Calculations on one impact of a neutral 25 eV Ar atom on Si(100)-(2×1), with one H on each dimer atom, after adding 5.1 HCl per nm² (incident along the normal, aimed at a point 0.1 Å from the highest Si atom, on a line that passes 1.65 Å from Cl 1.1 Å above the top and 0.10 Å from Si at the top, slab at 0 K) with r2SCAN+rVV10 on r2SCAN geometries (remark: not checked against measurements; one trajectory, not a mean) yield an E_final − E_initial (relaxed slab + outgoing species at rest vs. untouched slab + free projectile) of 5.82 eV.